intermetallic CaMg$_2$Au$_4$ (space group I4/mmm, #139) by r2SCAN meta-GGA -> SC transition temperature (mu star = 0.10) 0.00 K, SC transition temperature (mu star = 0.16) 0.00 K
Tl$_2$B$_2$Se$_7$ (space group C2/c, #15) by r2SCAN+rVV10 -> highest lattice vibrational frequency 658 cm-1, highest long-wavelength LO phonon frequency ω$_{LO}$ 658 cm-1, ⟨ω$_{ph}$⟩ 208 cm-1, Debye temperature θ$_D$ from the average phonon frequency 398 K, width of the largest phonon bandgap 280 cm-1, phonon zero-point energy E$_{ZP}$ 38.6 meV per atom
sodium copper titanium sulfide NaCuTiS$_3$ (space group Pnma, #62) by HSE06 + SOC -> Seebeck coefficient S of the undoped material at 600 K 197 μV K⁻¹, Seebeck coefficient S of the undoped material at 900 K 130 μV K⁻¹
spiroffite-type Co$_2$Te$_3$O$_8$ by r2SCAN+U -> single-axis rms displacement u$_{rms}$ (Co, 0 K) 0.042 Å, single-axis rms displacement u$_{rms}$ (Te, 0 K) 0.035 Å, single-axis rms displacement u$_{rms}$ (O, 0 K) 0.060 Å
Ca$_{10}$(PO$_4$)$_6$S (space group P$\bar{3}$, #147), evaluated at temperature T = 300 K by r2SCAN meta-GGA -> κ$_{lat}$ (a axis) 1.2 W/mK, lattice thermal conductivity along the b axis 1.2 W/mK, LTC along the c-axis 1.6 W/mK
copper beryllium gallium selenide CuBe$_2$GaSe$_4$ (space group I$\bar{4}$2m, #121) by r2SCAN meta-GGA -> coefficient of thermal expansion (CTE) in the a direction at 300 K 8.6 ppm/°C, axial thermal expansivity (1/b)(db/dT) at 300 K 8.6 ppm/°C, c-axis CTE at 300 K 8.9 ppm/°C
indium vanadium oxide InV$_3$O$_9$ (space group C2/c, #15), mobile electrons by HSE06 + SOC -> (PF/τ)_max (300 K) 7.4 ×10¹⁰ W/(m K² s), (PF/τ)_max (600 K) 9.0 ×10¹⁰ W/(m K² s), (PF/τ)_max (900 K) 9.3 ×10¹⁰ W/(m K² s)
calcium scandium gallium sulfide Ca$_2$ScGaS$_5$ (space group Cmc2$_1$, #36), hole-type charge carriers by HSE06 + SOC -> thermoelectric power at 900 K and a carrier density of 1e+18 cm⁻³ 718 μV K⁻¹, thermoelectric power at 900 K and a carrier density of 1e+19 cm⁻³ 520 μV K⁻¹, thermoelectric power at 900 K and a carrier density of 1e+20 cm⁻³ 326 μV K⁻¹, thermoelectric power at 900 K and a carrier density of 1e+21 cm⁻³ 154 μV K⁻¹
titanium sulfide Ti$_2$S (space group Pnnm, #58), evaluated at temperature T = 600 K by r2SCAN meta-GGA -> median group velocity of heat-carrying phonons along the direction of lowest thermal conductivity 2.7 km s⁻¹, median lifetime of phonons carrying heat along the worst-conducting direction 5.1 ps
sodium neodymium sulfide NaNdS$_2$ (space group R$\bar{3}$m, #166) by r2SCAN meta-GGA -> high-frequency dielectric constant ε$_∞$ 4.93, ionic dielectric constant 9.22, refractive index 2.22, birefringence δ 0.284, below-gap reflectance 0.144, electronic polarizability α$_e$ 13.2 Å³ per formula unit
TbMoO4Cl (space group C2/m), electron transport by r2SCAN + SOC -> (PF/τ)_max (300 K) 4.9 ×10¹⁰ W/(m K² s), (PF/τ)_max (600 K) 11 ×10¹⁰ W/(m K² s), (PF/τ)_max (900 K) 16 ×10¹⁰ W/(m K² s)
lead tin telluride PbSn$_3$Te$_4$ (space group Pm$\bar{3}$m, #221), mobile electrons by HSE06 + SOC -> (PF/τ)_max (300 K) 13 ×10¹⁰ W/(m K² s), (PF/τ)_max (600 K) 53 ×10¹⁰ W/(m K² s), (PF/τ)_max (900 K) 110 ×10¹⁰ W/(m K² s)